compound & space group & system & observed & theory & remark & result \\
\hline
orthorhombic ordered Sc₀.₇₅In₀.₂₅N & Cmmm & - & - & LDA (VWN) & - & computed largest energy gap near the Fermi level 0.662 eV; computed energy separation between the highest filled and lowest empty states 0.662 eV \\
Zn2SSe & R3m & neutral S-on-Se antisite, 28-atom cell & - & HSE06@PBE & - & computed largest energy gap near the Fermi level 2.653 eV; computed energy separation between the highest filled and lowest empty states 2.653 eV \\
Mg2ZnO3 & Immm & under +1.5% of biaxial strain in the (001) plane ({110} on the underlying cubic axes) & - & SCAN & - & computed largest energy gap near the Fermi level 3.417 eV; computed energy separation between the highest filled and lowest empty states 3.417 eV \\
monoclinic ordered Cd₀.₅Zn₀.₅S₀.₇₅Se₀.₂₅ & Pm & neutral S monovacancy (site 1 of 3), 32-site supercell & - & LDA & - & computed largest energy gap near the Fermi level 1.764 eV; computed energy separation between the highest filled and lowest empty states 1.764 eV \\
monoclinic ordered Mg₀.₂₅Cd₀.₂₅Zn₀.₅O & Pm & - & - & PBE+D4 & - & computed largest energy gap near the Fermi level 0.700 eV; computed energy separation between the highest filled and lowest empty states 0.700 eV \\
Cd3Zn3S5Se & P3m1 & neutral Zn vacancy (site 3 of 3), 36-atom cell & - & LDA & doubtful: the moment doesn't fit the electron count, so bands are partly filled on this k-mesh & computed largest energy gap near the Fermi level 1.123 eV; computed energy separation between the highest filled and lowest empty states 0.000 eV \\
Ca4ZnO5 & I4/m & - & - & PBE0 & - & computed largest energy gap near the Fermi level 5.268 eV; computed energy separation between the highest filled and lowest empty states 5.268 eV \\
tetragonal ordered AlP₀.₇₅As₀.₂₅ & P4̄m2 & with +1.5% equibiaxial strain applied parallel to (001) & - & AM05 & - & computed largest energy gap near the Fermi level 1.256 eV; computed energy separation between the highest filled and lowest empty states 1.256 eV \\
tetragonal ordered Sn₀.₅Ge₀.₅O & P4/nmm & neutral O monovacancy (next to 4 Ge), 32-site supercell & - & HSE06@PBE & doubtful & computed largest energy gap near the Fermi level 0.502 eV \\
trigonal GaIn₂P₃ & P3m1 & - & - & WC & - & computed largest energy gap near the Fermi level 0.496 eV; computed energy separation between the highest filled and lowest empty states 0.496 eV \\
tetragonal ordered Ge₀.₅Si₂.₅N₄ & I4̄ & neutral Si monovacancy (site 1 of 2), 28-site supercell & - & PBE+D3 & - & computed largest energy gap near the Fermi level 2.651 eV; computed energy separation between the highest filled and lowest empty states 0.054 eV \\
HLiO & - & freestanding sheet & - & PBE & - & computed largest energy gap near the Fermi level 3.920 eV; computed energy separation between the highest filled and lowest empty states 3.920 eV \\
anatase HfO₂ & - & Sc replacing Hf, 1 in every 10 substituted & undoped HfO2 (amorphous): band gap 5.7 eV (electron energy loss spectroscopy) & TPSS & - & computed largest energy gap near the Fermi level 4.494 eV; computed energy separation between the highest filled and lowest empty states 0.000 eV \\
monoclinic ordered Cd₀.₄Zn₀.₆S & Cm & Mg replacing Zn (site 2 of 3), 1 in every 9 substituted & - & HSE06 & - & computed largest energy gap near the Fermi level 2.698 eV; computed energy separation between the highest filled and lowest empty states 2.698 eV \\
orthorhombic ordered Sn₀.₁₂₅Si₀.₈₇₅ & Amm2 & - & - & r²SCAN & - & computed largest energy gap near the Fermi level 0.379 eV; computed energy separation between the highest filled and lowest empty states 0.379 eV \\
monoclinic Hf₂S₈SnZr & P2/m & - & - & HSEsol & - & computed largest energy gap near the Fermi level 0.631 eV; computed energy separation between the highest filled and lowest empty states 0.631 eV \\